With CCSD(T)//ωB97X-D3(BJ), we obtain for gas-phase Ru(OH)3⁺ production via e⁻ + Ru(OH)4 → Ru(OH)3⁺ + OH + 2e⁻ (remark: not checked against measurements) a thermochemical threshold at 0 K of 11.43 eV. Calculations on the gas-phase dissociative electron attachment e⁻ + GeHEt → GeEt + H⁻ with CCSD(T)//ωB97X-D3(BJ) (remark: not checked against measurements) yield a thermochemical threshold at 0 K of 2.21 eV. Calculations on the gas-phase dissociative ionization e⁻ + InHMeCl → InHMe⁺ + Cl + 2 e⁻ with ωB97M-V//ωB97X-D3(BJ) (remark: not checked against measurements) yield a thermochemical threshold at 0 K of 10.51 eV. With PBE0-D3(BJ)//ωB97X-D3(BJ), we obtain for the gas-phase dissociative electron attachment e⁻ + NbO(OMe)3 → Nb(OMe)3⁻ + O (remark: not checked against measurements) a thermochemical threshold at 0 K of 7.51 eV.